First-principles data

formula  symmetry  theory  remark  energy released on reaction with ice [eV per molecule]
NbCrCa<sub>2</sub>O<sub>6</sub>  P2<sub>1</sub>/c, No. 14  r2SCAN+U  -  0.02
VO<sub>2</sub>(B)  C2/m, No. 12  r2SCAN+U  -  0.05
CaSr<sub>4</sub>O<sub>5</sub>  R-3m, No. 166  r2SCAN  the crystal is unstable  0.82
Al<sub>4</sub>SiO<sub>8</sub>  P-1, No. 2  r2SCAN  the crystal is unstable  0.91